Within PBEsol, S substituting for Al at the Σ5 (310)[001] symmetric tilt grain boundary in CsCl-type NiAl (1.29 solute atoms per nm²) (remark: not checked against measurements) is found to have a segregation energy from the same sort of site in bulk NiAl (negative if bound) (most stable site) of -1.47 eV.